r²SCAN predicts that cubic Hf$_{2}$IrRh (No. 225) has a volume of 17.3 Å³ per atom.
GGA-PBEsol predicts that orthorhombic Mg$_{3}$Y$_{6}$Cu$_{2}$Ni (No. 65) (biaxially strained by -1% in the (010) plane) has a volume of 23.0 Å³ per atom.
vdW-DF3-opt1 predicts that trigonal Tl$_{2}$Se (No. 164) has a volume of 31.3 Å³ per atom.
GGA-PBEsol gives SrCaO4 (P2/c) a volume of 13.6 Å³ per atom.